DFT results

When InGa<sub>2</sub>Al<sub>3</sub>Sb<sub>6</sub> (Pm) is calculated with HISS, the computed max. energy gap near E<sub>F</sub> is 1.663 eV and the computed energy of the lowest unoccupied state relative to the highest occupied state is 1.663 eV.
We ran PBEsol+SOC on B substituting for Si (site 1 of 2) in CuInSi2O6 (R3) (1 in 8) and found that its computed max. energy gap near E<sub>F</sub> is 0.992 eV and its computed energy of the lowest unoccupied state relative to the highest occupied state is 0.000 eV.
When ordered BeS<sub>0.5</sub>Se<sub>0.5</sub> (I-42d) is calculated with DD-RSH-CAM, the computed max. energy gap near E<sub>F</sub> is 4.161 eV and the computed energy of the lowest unoccupied state relative to the highest occupied state is 4.161 eV.
When a neutral Ge vacancy in a sheet of AlGeTe3 (40-atom cell) is calculated with r²SCAN+D3(BJ) (remark: doubtful: the moment doesn't fit the electron count, so bands are partly filled on this k-mesh), the computed max. energy gap near E<sub>F</sub> is 0.871 eV and the computed energy of the lowest unoccupied state relative to the highest occupied state is 0.000 eV.